Ag$_2$AuCu$_2$In$_7$ (P2, No. 3) (under biaxial strain of -3% in the (001) plane, other dimensions fixed) was studied in DFT (PBEsol) (remark: doubtful), where its E(ε) − E(0) equals 23.97 meV atom⁻¹.
Within DFT (PBE), ordered PtGe$_{0.5}$Si$_{0.5}$ (P2$_1$/m, No. 11) is found to have an electronic density of states near the Fermi level (within about 0.2 eV) of 0.245 states/eV per atom.
Pb$_2$Se$_3$Sn (P$\bar{3}$m1, No. 164) was studied in SevenNet-0 (machine-learned potential), where its bulk modulus K equals 42 GPa.
Within MACE-MPA-0 (machine-learned potential), C$_5$Si$_2$TiV$_2$ (R3m, No. 160) is found to have a modulus of rigidity (Hill average) of 76.27 GPa, an E$_{Hill}$ of 202.6 GPa, a c$_{11}$ of 327.8 GPa, a c$_{12}$ of 143.3 GPa, a c$_{13}$ of 149.4 GPa and a c$_{33}$ of 245.7 GPa.
Within DFT (PBE), BaBr$_2$F$_2$Mg (Cm, No. 8) is found to have an E$_f$ of -2.80 eV atom⁻¹.
Fe$_6$In$_6$Mg (P6/mmm, No. 191) was studied in DFT (PBE), where its E$_f$ equals 0.10 eV atom⁻¹.
Within DFT (PBE), Na2TaNbO6 (R3) (-0.5% uniaxial strain along [0001]) is found to have an E(ε) − E(0) of 0.210 meV atom⁻¹ and a σ$_{uniaxial}$ (tensile > 0) of -0.854 GPa.
Within DFT (PBEsol), Ru4SnSi3 (R3) is found to have an E$_f$ of -0.47 eV atom⁻¹.